Computed values

Calculations on potassium tetrafluoroiodate(III) in Fmmm with PBE0@PBE yield a calculated widest gap near the Fermi level of 5.236 eV and a calculated gap between filled and empty levels of 5.236 eV. With GGA-PBEsol, we obtain for a (100) slab of IrPtSi2 (iridium platinum silicide) in Pmn21 (d_slab = 3.5 Å) a work function of 4.70 eV. With GGA-PBEsol, we obtain for Co2Pd intermetallic in Immm a density of states within about 0.4 eV of the Fermi level of 1.056 states/eV per atom, a spin polarisation near the Fermi level of -71.01 % and a largest spin moment on one atom of 1.846 μB. Calculations on a F dopant on an O site in beta-TaNO (1 of 8 replaced) with GGA-PBE yield a lattice constant a of 5.016 Å, a lattice constant b of 5.070 Å, a lattice constant c of 5.241 Å, a mean distance from the doped site to its 3 nearest neighbours of 2.201 Å and a change in volume per atom of 0.618 %.